Calculated properties

GGA-PBEsol gives Cd(Ag) (next to 6 Ag, 3 Co and 3 Ni) in Co5Ni3Ag2 (space group P3m1, #156) (12.5% Cd) a lattice constant a of 2.562 Å, a lattice constant c of 20.81 Å, a mean distance from the doped site to its 12 nearest neighbours of 2.657 Å and a change in volume per atom of 0.354 %.
HSE gives Sr6GeN2 (space group C2/m) a density of states within about 0.2 eV of the Fermi level of 0.420 states/eV per atom.
vdW-DF3-opt2 predicts that Zn(In) (site 2 of 3) in ordered In0.5Ga0.5N (space group Pm, #6) (1 in 6) has a substitution energy of 0.99 eV.
DD-RSH-CAM gives Se(S)× (site 2 of 2) in WMo3S4Se4 (space group P-6m2, #187) (36-atom cell) a theoretical widest gap near the Fermi level of 1.409 eV and a theoretical gap between filled and empty levels of 1.409 eV.